Simulation summary

formula & symmetry & method & remark & net magnetization [μB per atom] \\
\hline
tetragonal Gd4 Te7 & #111 & DFT (r2SCAN) & the magnetic order is undecided & 0.00 \\
Sc2GeTe & R-3m & r2SCAN+rVV10 & - & 0.00 \\
cubic Ag1 Al1 Cs2 F6 & #225 & DFT (r2SCAN) & - & 0.00 \\
orthorhombic Br5 In2 La1 & #62 & DFT (r2SCAN) & - & 0.00 \\
CdSbP & I212121 & DFT (r2SCAN) & - & 0.00 \\
rhombohedral Al3 Cr1 O6 & #146 & r2SCAN+U & - & 0.00 \\
monoclinic B2 Ni3 Zn1 & #12 & DFT (r2SCAN) & - & 0.00 \\
tetragonal B2 Co5 Mn2 Si1 & #127 & DFT (r2SCAN) & - & 0.97 \\